rev-vdW-DF2 gives adsorbed N₂H₄ on Ru(101̄5) bearing 1.2 preadsorbed 2,4-dimethylpentadienyl (dmpd) groups per nm² (1.69 nm² cell, dmpd: 2,4-dimethylpentadienyl) a shortest interfacial N–Ru bond, adsorbate N to surface Ru of 2.20 Å, a maximum N–H bond distance in the adsorbate of 1.05 Å and an intra-adsorbate N–N bond length of 1.46 Å.